Simulation summary

DFT-PBE gives Ti4Fe2Ge3 (space group Amm2) a density of 6.46 g cm⁻³, an E_compound − E_competing phases of 79 meV/atom, an energy of cohesion of 5.20 eV atom⁻¹ and a Fermi-level density of states of 0.96 per eV per atom.